*AlClF2 → *AlF2 + *Cl on the Al/Co-terminated CoAl(110) facet by harmonic transition-state theory on optB88-vdW//rev-vdW-DF2 (remark: the same calculation in rev-vdW-DF2 missed its lab check on barriers) → log₁₀ of the forward rate constant kf (s⁻¹) at 200 °C 11.7, log₁₀ of the forward rate constant kf (s⁻¹) at 300 °C 11.9, log₁₀ of the forward rate constant kf (s⁻¹) at 400 °C 12.0, common logarithm of the rate constant of the back reaction in s⁻¹ per site, at 300 °C and unit coverages 10.2, log10 of the fraction of gas-phase collisions with the surface that lead to reaction at 300 °C 0.0